Calculated properties

compound & symmetry & system & method & result \\
\hline
ZrTa2C3 (zirconium tantalum carbide) & Immm & - & DFT (r2SCAN) & unit cell dimension a 3.207 angstrom; unit-cell parameter b 4.547 angstrom; length of lattice vector c 9.628 angstrom \\
MAX-phase Zr2InN & - & Sc-for-Zr substitution, on 1 of 16 sublattice sites & DFT (r2SCAN) & unit cell dimension a 3.295 angstrom; length of lattice vector c 14.86 angstrom; average distance from the dopant site to its 3 nearest neighbors 2.238 angstrom; relative change in volume per atom -0.072 % \\
NaInGe (sodium indium germanide) & F-43m & Mg-for-Na substitution, on 1 of 8 sublattice sites & DFT (r2SCAN) & unit cell dimension a 6.619 angstrom; average distance from the dopant site to its 4 nearest neighbors 2.768 angstrom; relative change in volume per atom 0.823 % \\
Ge2N2O & Cm & W-for-Ge substitution, on 1 of 12 sublattice sites & hybrid DFT (HSE06) & unit cell dimension a 5.825 angstrom; unit-cell parameter b 9.492 angstrom; length of lattice vector c 5.159 angstrom; average distance from the dopant site to its 4 nearest neighbors 1.941 angstrom; relative change in volume per atom 2.630 % \\